Relaxed structures from a DFT study of interstitial O at the (114)[1-10] symmetric tilt grain boundary in C11b WSi2

They can include metastable forms and reference structures, such as a clean host or a free molecule. Learned potentials proposed many of the starting structures, and made any amorphous part.

A slab (1 O, 96 Si and 48 W atoms), relaxed in r2SCAN with the first 24 atoms held:
145
Lattice="6.8128 -5.9878 0 6.8128 5.9878 0 0 0 37.21" pbc="T T F"
Si 1.984 0.124 16.901
Si 6.526 0.124 16.901
Si 11.068 0.124 16.901
Si 6.538 -2.527 17.208
Si 4.267 3.461 17.208
Si 8.809 3.461 17.208
W 6.48 -5.102 17.763
W 4.209 0.886 17.763
W 8.751 0.886 17.763
Si 4.564 -1.54 18.155
Si 9.106 -1.54 18.155
Si 6.835 4.448 18.155
Si 7.688 -3.392 19.041
Si 5.416 2.596 19.041
Si 9.958 2.596 19.041
W 2.389 -0.975 19.374
W 6.931 -0.975 19.374
W 11.473 -0.975 19.374
Si 2.749 1.519 19.88
Si 7.291 1.519 19.88
Si 11.833 1.519 19.88
Si 4.812 -1.76 20.519
Si 9.355 -1.76 20.519
Si 7.083 4.228 20.519
O 7.52 -4.24 6.49
Si 4.244 -0.054 6.519
Si 8.718 0.546 6.457
Si 4.041 -2.557 6.934
W 6.532 0.783 7.521
W 2.031 0.904 7.514
W 10.932 0.89 7.517
Si 6.37 -4.08 7.768
Si 1.995 -1.59 7.898
Si 11.161 -1.644 7.934
Si 6.455 -1.666 7.956
Si 4.29 1.857 8.193
Si 8.772 1.887 8.378
W 8.796 -0.746 8.926
W 6.551 5.28 8.909
W 4.262 -0.827 8.989
Si 6.502 2.725 9.247
Si 4.264 -3.359 9.384
Si 8.868 -3.33 9.356
Si 2.013 0.081 9.895
Si 6.53 0.078 9.9
Si 11.075 0.079 9.877
W 6.544 -2.491 10.39
W 4.269 3.514 10.392
W 8.808 3.495 10.402
Si 6.545 -5.035 10.83
Si 4.278 0.967 10.837
Si 8.796 0.932 10.854
Si 8.816 -1.632 11.343
Si 6.544 4.363 11.323
Si 4.268 -1.649 11.391
W 8.816 -4.189 11.866
W 6.539 1.798 11.87
W 11.08 1.791 11.878
Si 1.993 -0.766 12.358
Si 6.541 -0.78 12.356
Si 11.085 -0.771 12.351
Si 6.541 -3.346 12.838
Si 4.273 2.643 12.84
Si 8.808 2.642 12.843
W 4.268 0.079 13.338
W 8.809 0.077 13.333
W 13.353 0.079 13.329
Si 4.267 -2.5 13.867
Si 8.811 -2.494 13.858
Si 6.539 3.497 13.853
Si 1.999 0.92 14.335
Si 6.542 0.927 14.324
Si 11.084 0.918 14.336
W 1.997 -1.628 14.838
W 6.541 -1.629 14.837
W 11.081 -1.628 14.838
Si 6.548 -4.224 15.321
Si 4.279 1.764 15.324
Si 8.817 1.763 15.323
Si 4.258 -0.764 15.773
Si 8.799 -0.767 15.774
Si 6.529 5.221 15.773
W 4.295 -3.346 16.302
W 8.837 -3.346 16.298
W 6.566 2.644 16.297
W 7.211 -5.22 20.923
W 4.94 0.769 20.923
W 9.482 0.768 20.923
Si 7.104 -2.66 21.408
Si 4.833 3.328 21.408
Si 9.375 3.328 21.408
Si 2.624 -0.077 21.88
Si 7.166 -0.077 21.88
Si 11.708 -0.077 21.88
W 4.871 -3.504 22.367
W 9.413 -3.504 22.367
W 7.142 2.483 22.367
Si 4.888 -0.914 22.922
Si 9.43 -0.914 22.922
Si 7.159 5.073 22.922
Si 7.147 -4.354 23.365
Si 4.877 1.634 23.365
Si 9.418 1.634 23.365
W 2.62 -1.787 23.859
W 7.162 -1.787 23.859
W 4.891 4.201 23.859
Si 2.612 0.772 24.375
Si 7.154 0.772 24.375
Si 11.696 0.772 24.375
Si 4.887 -2.64 24.849
Si 9.429 -2.64 24.849
Si 7.158 3.347 24.849
W 0.344 -0.066 25.353
W 4.886 -0.066 25.353
W 9.428 -0.066 25.353
Si 7.157 -3.501 25.863
Si 4.886 2.486 25.863
Si 9.428 2.486 25.863
Si 2.615 -0.917 26.383
Si 7.157 -0.917 26.383
Si 11.699 -0.917 26.383
W 2.617 1.643 26.796
W 7.159 1.643 26.796
W 11.701 1.643 26.796
Si 4.888 -1.792 27.328
Si 9.43 -1.792 27.328
Si 7.159 4.195 27.328
Si 7.157 -5.172 27.926
Si 4.886 0.816 27.926
Si 9.428 0.816 27.926
W 7.158 -2.63 28.288
W 4.888 3.357 28.288
W 9.429 3.357 28.288
Si 2.616 0.112 28.947
Si 7.158 0.112 28.947
Si 11.699 0.112 28.947
Si 4.889 -3.528 29.289
Si 9.431 -3.528 29.289
Si 7.16 2.46 29.289
W 4.888 -1.057 29.692
W 9.43 -1.057 29.692
W 7.159 4.931 29.692
Si 2.617 -1.386 30.716
Si 7.159 -1.386 30.716
Si 11.701 -1.386 30.716

A slab (96 Si and 48 W atoms), relaxed in r2SCAN with the first 24 atoms held:
144
Lattice="6.8128 -5.9878 0 6.8128 5.9878 0 0 0 37.21" pbc="T T F"
Si 1.984 0.124 16.901
Si 6.526 0.124 16.901
Si 11.068 0.124 16.901
Si 6.538 -2.527 17.208
Si 4.267 3.461 17.208
Si 8.809 3.461 17.208
W 6.48 -5.102 17.763
W 4.209 0.886 17.763
W 8.751 0.886 17.763
Si 4.564 -1.54 18.155
Si 9.106 -1.54 18.155
Si 6.835 4.448 18.155
Si 7.688 -3.392 19.041
Si 5.416 2.596 19.041
Si 9.958 2.596 19.041
W 2.389 -0.975 19.374
W 6.931 -0.975 19.374
W 11.473 -0.975 19.374
Si 2.749 1.519 19.88
Si 7.291 1.519 19.88
Si 11.833 1.519 19.88
Si 4.812 -1.76 20.519
Si 9.355 -1.76 20.519
Si 7.083 4.228 20.519
Si 4.274 -0.008 6.484
Si 8.778 0.554 6.47
Si 4.031 -2.535 6.937
W 6.56 0.779 7.515
W 11.001 0.91 7.533
W 2.046 0.868 7.561
Si 11.142 -1.664 7.921
Si 1.964 -1.593 7.9
Si 6.529 -1.693 7.955
Si 6.539 -4.159 8.143
Si 4.273 1.859 8.188
Si 8.801 1.888 8.385
W 8.82 -0.744 8.915
W 6.532 5.246 8.925
W 4.269 -0.818 8.969
Si 8.811 -3.295 9.282
Si 6.499 2.692 9.262
Si 4.295 -3.344 9.371
Si 2.013 0.092 9.891
Si 6.534 0.073 9.894
Si 11.078 0.079 9.887
W 6.535 -2.486 10.404
W 4.266 3.513 10.391
W 8.809 3.497 10.4
Si 6.545 -5.033 10.825
Si 4.274 0.968 10.833
Si 8.8 0.934 10.857
Si 8.815 -1.641 11.341
Si 6.537 4.359 11.325
Si 4.263 -1.644 11.382
W 8.809 -4.191 11.87
W 6.539 1.797 11.866
W 11.081 1.794 11.878
Si 1.99 -0.765 12.357
Si 6.541 -0.775 12.36
Si 11.083 -0.772 12.351
Si 6.538 -3.348 12.843
Si 4.27 2.641 12.837
Si 8.807 2.643 12.843
W 4.268 0.081 13.335
W 8.809 0.078 13.334
W 13.349 0.077 13.333
Si 4.267 -2.496 13.865
Si 8.809 -2.494 13.857
Si 6.537 3.496 13.853
Si 1.998 0.926 14.329
Si 6.54 0.927 14.326
Si 11.082 0.92 14.336
W 1.996 -1.627 14.838
W 6.538 -1.627 14.841
W 11.08 -1.627 14.838
Si 6.547 -4.224 15.322
Si 4.277 1.765 15.322
Si 8.816 1.764 15.322
Si 4.257 -0.763 15.773
Si 8.798 -0.767 15.774
Si 6.528 5.222 15.773
W 4.293 -3.345 16.303
W 8.836 -3.346 16.3
W 6.566 2.644 16.298
W 7.211 -5.219 20.923
W 4.94 0.768 20.923
W 9.482 0.768 20.922
Si 7.104 -2.66 21.408
Si 4.833 3.327 21.408
Si 9.375 3.328 21.408
Si 2.624 -0.077 21.881
Si 7.166 -0.077 21.88
Si 11.708 -0.077 21.88
W 4.871 -3.504 22.367
W 9.413 -3.504 22.367
W 7.142 2.483 22.367
Si 4.888 -0.915 22.922
Si 9.43 -0.915 22.922
Si 7.159 5.073 22.922
Si 7.147 -4.354 23.365
Si 4.876 1.633 23.365
Si 9.418 1.633 23.365
W 2.619 -1.787 23.859
W 7.161 -1.787 23.859
W 4.891 4.2 23.859
Si 2.612 0.772 24.375
Si 7.153 0.772 24.375
Si 11.695 0.772 24.375
Si 4.887 -2.641 24.849
Si 9.429 -2.641 24.849
Si 7.158 3.347 24.849
W 0.344 -0.066 25.353
W 4.885 -0.066 25.353
W 9.427 -0.066 25.353
Si 7.157 -3.502 25.863
Si 4.886 2.486 25.863
Si 9.428 2.486 25.863
Si 2.615 -0.917 26.383
Si 7.157 -0.917 26.383
Si 11.699 -0.917 26.383
W 2.616 1.643 26.796
W 7.158 1.643 26.796
W 11.7 1.643 26.796
Si 4.888 -1.793 27.328
Si 9.429 -1.793 27.328
Si 7.159 4.195 27.328
Si 7.157 -5.172 27.926
Si 4.886 0.815 27.926
Si 9.427 0.815 27.926
W 7.159 -2.631 28.288
W 4.888 3.357 28.288
W 9.429 3.357 28.288
Si 2.615 0.111 28.947
Si 7.157 0.111 28.947
Si 11.699 0.111 28.947
Si 4.89 -3.528 29.289
Si 9.432 -3.528 29.289
Si 7.161 2.459 29.289
W 4.887 -1.058 29.692
W 9.429 -1.057 29.692
W 7.158 4.93 29.692
Si 2.616 -1.387 30.716
Si 7.158 -1.387 30.716
Si 11.7 -1.387 30.716

A slab (96 Si and 48 W atoms), relaxed in r2SCAN with the first 24 atoms held:
144
Lattice="6.8128 -5.9878 0 6.8128 5.9878 0 0 0 37.21" pbc="T T F"
Si 1.984 0.124 16.901
Si 6.526 0.124 16.901
Si 11.068 0.124 16.901
Si 6.538 -2.527 17.208
Si 4.267 3.461 17.208
Si 8.809 3.461 17.208
W 6.48 -5.102 17.763
W 4.209 0.886 17.763
W 8.751 0.886 17.763
Si 4.564 -1.54 18.155
Si 9.106 -1.54 18.155
Si 6.835 4.448 18.155
Si 7.688 -3.392 19.041
Si 5.416 2.596 19.041
Si 9.958 2.596 19.041
W 2.389 -0.975 19.374
W 6.931 -0.975 19.374
W 11.473 -0.975 19.374
Si 2.749 1.519 19.88
Si 7.291 1.519 19.88
Si 11.833 1.519 19.88
Si 4.812 -1.76 20.519
Si 9.355 -1.76 20.519
Si 7.083 4.228 20.519
Si 6.53 -5.512 6.497
Si 4.259 0.476 6.497
Si 8.801 0.477 6.497
W 1.988 0.802 7.521
W 6.531 0.802 7.521
W 11.073 0.802 7.521
Si 2.026 -1.669 7.925
Si 6.566 -1.669 7.925
Si 11.106 -1.669 7.925
Si 6.536 -4.017 8.267
Si 4.265 1.97 8.268
Si 8.807 1.97 8.268
W 4.28 -0.77 8.922
W 8.821 -0.77 8.922
W 6.55 5.218 8.921
Si 4.269 -3.313 9.292
Si 8.811 -3.313 9.293
Si 6.54 2.674 9.293
Si 2.006 0.069 9.886
Si 6.548 0.069 9.886
Si 11.09 0.069 9.886
W 6.542 -2.485 10.413
W 4.271 3.503 10.413
W 8.813 3.504 10.413
Si 6.543 -5.044 10.832
Si 4.272 0.944 10.832
Si 8.814 0.944 10.832
Si 4.271 -1.641 11.351
Si 8.813 -1.64 11.351
Si 6.542 4.348 11.35
W 8.814 -4.191 11.863
W 6.543 1.797 11.863
W 11.084 1.797 11.863
Si 2 -0.769 12.36
Si 6.542 -0.769 12.359
Si 11.084 -0.769 12.36
Si 6.542 -3.347 12.845
Si 4.271 2.641 12.845
Si 8.813 2.641 12.845
W 4.271 0.079 13.333
W 8.812 0.079 13.333
W 13.354 0.079 13.332
Si 4.27 -2.494 13.857
Si 8.811 -2.494 13.857
Si 6.541 3.494 13.857
Si 2.001 0.923 14.329
Si 6.543 0.923 14.329
Si 11.085 0.923 14.329
W 1.998 -1.629 14.84
W 6.54 -1.629 14.84
W 11.082 -1.629 14.84
Si 6.549 -4.224 15.322
Si 4.278 1.764 15.323
Si 8.82 1.764 15.323
Si 4.258 -0.766 15.773
Si 8.8 -0.766 15.773
Si 6.529 5.222 15.773
W 4.295 -3.345 16.298
W 8.837 -3.345 16.298
W 6.566 2.643 16.298
W 7.21 -5.22 20.923
W 4.939 0.768 20.923
W 9.481 0.768 20.923
Si 7.104 -2.66 21.407
Si 4.833 3.327 21.407
Si 9.375 3.327 21.407
Si 2.624 -0.077 21.88
Si 7.166 -0.077 21.88
Si 11.708 -0.077 21.88
W 4.871 -3.505 22.367
W 9.413 -3.505 22.367
W 7.142 2.483 22.367
Si 4.888 -0.915 22.922
Si 9.43 -0.915 22.922
Si 7.159 5.073 22.922
Si 7.147 -4.354 23.365
Si 4.876 1.633 23.365
Si 9.418 1.633 23.365
W 2.619 -1.788 23.859
W 7.161 -1.787 23.859
W 4.89 4.2 23.859
Si 2.612 0.771 24.374
Si 7.154 0.771 24.374
Si 11.695 0.771 24.374
Si 4.887 -2.641 24.849
Si 9.429 -2.641 24.849
Si 7.158 3.347 24.849
W 0.343 -0.066 25.353
W 4.885 -0.066 25.353
W 9.427 -0.066 25.353
Si 7.157 -3.502 25.863
Si 4.886 2.486 25.863
Si 9.428 2.486 25.863
Si 2.615 -0.917 26.383
Si 7.157 -0.917 26.383
Si 11.698 -0.917 26.383
W 2.616 1.643 26.796
W 7.158 1.643 26.796
W 11.7 1.643 26.796
Si 4.888 -1.793 27.328
Si 9.43 -1.793 27.328
Si 7.159 4.195 27.328
Si 7.156 -5.172 27.926
Si 4.885 0.815 27.926
Si 9.427 0.815 27.926
W 7.159 -2.631 28.288
W 4.888 3.357 28.288
W 9.43 3.357 28.288
Si 2.614 0.111 28.947
Si 7.156 0.111 28.947
Si 11.698 0.111 28.947
Si 4.891 -3.528 29.289
Si 9.433 -3.528 29.289
Si 7.162 2.459 29.289
W 4.886 -1.058 29.692
W 9.428 -1.058 29.692
W 7.157 4.93 29.692
Si 2.615 -1.387 30.716
Si 7.157 -1.387 30.716
Si 11.699 -1.387 30.716
